rev-vdW-DF2 run on GeH₄ adsorbed on the clean Pd(111) surface, coverage 0.95 per nm², reacted: split into GeH (on Pd) and 3 × H (on Pd), 3 Ge-H bonds opened finished: shortest Ge(adsorbate)-Pd(surface) bond length = 2.36 angstrom